crystal	theory	remark	VB offset [eV]	conduction band edge offset [eV]
Al₃GaAsSb₃/In₂PAs heterostructure with an anion-first interface and +0.45% strain in In₂PAs	our DFT code (r2SCAN)	positive if it keeps its carrier in the second material	-0.367	0.375
GaSb on AlGa3Sb4 at +0% strain, cation first	our DFT code (LDA)	positive if it keeps its carrier in the second material	-0.112	-0.215
AlGaAs₂/GaAs (cation first, ε = −0.7% in GaAs)	HSE06 with PBE spin-orbit shift and PBE potential alignment	positive if it keeps its carrier in the second material	0.285	0.172
GaIn3AsSb3 on InAs at +0.9% strain, cation first	HSE06 with PBE spin-orbit shift and PBE potential alignment	positive if it keeps its carrier in the second material	-0.486	0.404
InAs/Ga₂In₂PAs₃ (cation first, ε = +1.75% in Ga₂In₂PAs₃)	our DFT code (r2SCAN)	positive if it keeps its carrier in the second material	-0.0849	-0.209
AlInAs₂/GaInAs₂ (cation first, ε = +0.25% in GaInAs₂)	HSE06 with PBE spin-orbit shift and PBE potential alignment	positive if it keeps its carrier in the second material	0.231	0.579
Al₂AsSb/Ga₃InAs₄ (cation first, ε = −1.2% in Ga₃InAs₄)	our DFT code (PBE)	positive if it keeps its carrier in the second material	-0.107	0.421
Al₃InAsSb₃/Ga₃InSb₄ (cation first, ε = +0% in Ga₃InSb₄)	HSE06 with PBE spin-orbit shift and PBE potential alignment	positive if it keeps its carrier in the second material	0.371	0.241
AlInAs₂/GaAs (cation first, ε = −1% in GaAs)	VASP (PBE)	positive if it keeps its carrier in the second material	0.0300	0.239
AlSb/Ga₃InAs₂Sb₂ (cation first, ε = +0% in Ga₃InAs₂Sb₂)	HSE06 with PBE spin-orbit shift and PBE potential alignment	positive if it keeps its carrier in the second material	0.0907	0.964
In₂AsSb/InAs (cation first, ε = +0.25% in InAs)	VASP (PBE)	positive if it keeps its carrier in the second material	-0.416	0.183
In2PAs on AlGa3Sb4 at −0.4% strain, anion first	our DFT code (r2SCAN)	positive if it keeps its carrier in the second material	0.474	-0.655
MgCdSe₂/InAs (cation first, ε = +0.8% in InAs)	VASP (LAK)	positive if it keeps its carrier in the second material	1.51	0.307
Al3InP4 on GaP at +1.4% strain, anion first	our DFT code (LDA)	positive if it keeps its carrier in the second material	0.429	-0.0867
ZnTe/Ga₃InSb₄ (cation first, ε = −2.5% in Ga₃InSb₄)	our DFT code (LDA)	positive if it keeps its carrier in the second material	0.908	0.479
AlSb/Ga₃InSb₄ (cation first, ε = +0% in Ga₃InSb₄)	VASP (LAK)	positive if it keeps its carrier in the second material	0.458	0.687
AlGaIn₂As₄/AlGaAsSb (cation first, ε = +0.7% in AlGaAsSb)	our DFT code (PBE)	positive if it keeps its carrier in the second material	0.247	-0.292
cation-initiated AlP-on-SiGe₃ heterostructure containing P–Zn atom pairs, with the substrate under −0.5% strain	our DFT code (PBE)	positive if it keeps its carrier in the second material	0.809	0.365
MgZn₂CdSe₄/Ga₂In₂PAs₃ (cation first, ε = +0% in Ga₂In₂PAs₃)	our DFT code (PBE)	positive if it keeps its carrier in the second material	1.24	-0.0242
Al₄AsSb₃/GaSb (cation first, ε = +0% in GaSb)	VASP (LAK)	positive if it keeps its carrier in the second material	0.553	0.0159
GaInAs2 on Ga3InAs4 at +0% strain, anion first	our DFT code (PBE)	positive if it keeps its carrier in the second material	-0.0994	-0.0719
MgZnSe2 on Ga3InAs4 at +0% strain, cation first	our DFT code (r2SCAN)	positive if it keeps its carrier in the second material	1.54	0.312
Ga₂In₂AsSb₃/InAs (cation first, ε = −0.5% in InAs)	our DFT code (PBE)	positive if it keeps its carrier in the second material	-0.506	0.348
AlInAs₂/Al₃GaAs₂Sb₂ heterostructure with an anion-first interface and −2% strain in Al₃GaAs₂Sb₂	HSE06 with PBE spin-orbit shift and PBE potential alignment	positive if it keeps its carrier in the second material	0.335	0.163
In₂PSb/InAs (cation first, ε = +0.1% in InAs)	VASP (LAK)	positive if it keeps its carrier in the second material	-0.367	0.236
ZnCdSe2 on GaInAs2 at +0% strain, cation first	VASP (PBE)	positive if it keeps its carrier in the second material	0.970	-0.0428
AlIn₃As₄/AlGa₃Sb₄ (cation first, ε = −0.5% in AlGa₃Sb₄)	VASP (LAK)	positive if it keeps its carrier in the second material	0.656	-0.473
MgZn3Se2Te2 on Ga2In2PAs3 at +0% strain, cation first	HSE06 with PBE spin-orbit shift and PBE potential alignment	positive if it keeps its carrier in the second material	0.891	0.181
SiGe/Si (Al–P pairs, ε_Si = +1%)	VASP (PBE)	positive if it keeps its carrier in the second material	0.306	-0.417
AlSb/AlGa₃Sb₄ (cation first, ε = +0% in AlGa₃Sb₄)	VASP (PBE)	positive if it keeps its carrier in the second material	0.255	0.567
Ga₃InP₃As/Ga₃InAs₄ (cation first, ε = −1.2% in Ga₃InAs₄)	HSE06 with PBE spin-orbit shift and PBE potential alignment	positive if it keeps its carrier in the second material	0.278	0.370
Al₂Ga₂PAs₃/GaAs (cation first, ε = +0% in GaAs)	HSE06 with PBE spin-orbit shift and PBE potential alignment	positive if it keeps its carrier in the second material	0.332	0.235